Simulation summary

B2 RuAl (Pm-3m), Cu on Al's site | RPBE (remark: not checked against measurements) | principal value of the isotropic elastic dipole tensor, P (positive = expansive) -1.3 eV
Mo (Im-3m, no. 229), substitutional iridium | RPBE (remark: the same calculation in PBEsol missed its lab check) | principal value of the isotropic elastic dipole tensor, P (positive = expansive) -2.0 eV
3C-SiC (F-43m, no. 216), tungsten substitutional on silicon, lowest formation energy configuration for each q | r²SCAN (remark: not checked against measurements) | isotropic elastic dipole in charge state +2 with the Fermi level at the VBM (positive for lattice expansion) 8.2 eV
δ-TiN, cadmium substitutional on titanium | r²SCAN (remark: not checked against measurements) | principal value of the isotropic elastic dipole tensor, P (positive = expansive) 12.8 eV
Si-I, substitutional thallium, lowest formation energy configuration for each q | r²SCAN | isotropic elastic dipole in charge state -1 with the Fermi level at the VBM (positive for lattice expansion) 7.3 eV
zinc blende SiGe, rhodium substitutional on silicon, atomically ordered alloy, global-minimum geometry for each charge state q | DD-r2SCAN (remark: not checked against measurements) | isotropic elastic dipole in charge state +1 with the Fermi level at the VBM (positive for lattice expansion) -0.5 eV
C (Fd-3m, no. 227), substitutional sodium, lowest formation energy configuration for each q | HSE06 (remark: the spin is unsure) | isotropic elastic dipole in charge state +1 with the Fermi level at the VBM (positive for lattice expansion) 30.6 eV
Rh (Fm-3m, no. 225), substitutional silicon | RPBE (remark: the same calculation in PBEsol missed its lab check) | principal value of the isotropic elastic dipole tensor, P (positive = expansive) -2.8 eV
fcc Ag, oxygen interstitial, at the global minimum of its migration energy profile | RPBE (remark: a doubtful electronic state; the same calculation in PBEsol missed its lab check) | principal value of the isotropic elastic dipole tensor, P (positive = expansive) 7.2 eV
cubic ZrN, manganese substitutional on zirconium | RPBE (remark: not checked against measurements) | principal value of the isotropic elastic dipole tensor, P (positive = expansive) -2.8 eV
face-centered cubic Au, hydrogen interstitial, at the global minimum of its migration energy profile | RPBE (remark: the same calculation in PBEsol missed its lab check) | principal value of the isotropic elastic dipole tensor, P (positive = expansive) 3.9 eV
B2 AlNi (Pm-3m, no. 221), chromium substitutional on nickel | PBEsol (remark: not checked against measurements) | principal value of the isotropic elastic dipole tensor, P (positive = expansive) 4.1 eV
alpha-Ge, silver interstitial, at the global minimum of its migration energy profile | HSE06 (remark: the same calculation in r2SCAN missed its lab check) | isotropic elastic dipole in charge state +1 with the Fermi level at the VBM (positive for lattice expansion) 8.4 eV
zinc-blende GaP (F-43m), interstitial Al, in the lowest form on its migration path | PBEsol (remark: not checked against measurements) | isotropic elastic dipole in charge state +3 with the Fermi level at the VBM (positive for lattice expansion) 12.2 eV
c-BN, silicon substitutional on boron, lowest formation energy configuration for each q | HSE06 (remark: not checked against measurements) | isotropic elastic dipole in charge state +1 with the Fermi level at the VBM (positive for lattice expansion) 17.1 eV
bcc Ta, monovacancy, at the global minimum of its migration energy profile | r²SCAN (remark: the same calculation in PBEsol missed its lab check) | principal value of the isotropic elastic dipole tensor, P (positive = expansive) -10.1 eV
ZB GaAs, ruthenium interstitial, lowest formation energy configuration for each q | r²SCAN | isotropic elastic dipole in charge state +2 with the Fermi level at the VBM (positive for lattice expansion) 3.5 eV
zinc blende ZnS, copper interstitial, at the global minimum of its migration energy profile | PBEsol (remark: not checked against measurements) | isotropic elastic dipole in charge state +1 with the Fermi level at the VBM (positive for lattice expansion) 5.6 eV
Cu (Fm-3m), interstitial H, in the lowest form on its migration path | RPBE (remark: the same calculation in PBEsol missed its lab check) | principal value of the isotropic elastic dipole tensor, P (positive = expansive) 2.1 eV
fluorite-type CoSi2 (Fm-3m), Be on Co's site | r²SCAN (remark: not checked against measurements) | principal value of the isotropic elastic dipole tensor, P (positive = expansive) -0.6 eV
W (Im-3m, no. 229), substitutional yttrium | RPBE (remark: the same calculation in PBEsol missed its lab check) | principal value of the isotropic elastic dipole tensor, P (positive = expansive) 13.2 eV
Nb (Im-3m, no. 229), substitutional aluminum | RPBE (remark: the same calculation in PBEsol missed its lab check) | principal value of the isotropic elastic dipole tensor, P (positive = expansive) -2.4 eV
fcc Ir, substitutional yttrium | RPBE (remark: the same calculation in PBEsol missed its lab check) | principal value of the isotropic elastic dipole tensor, P (positive = expansive) 17.7 eV
L12 ScAl3, hafnium substitutional on scandium | RPBE (remark: not checked against measurements) | principal value of the isotropic elastic dipole tensor, P (positive = expansive) -0.9 eV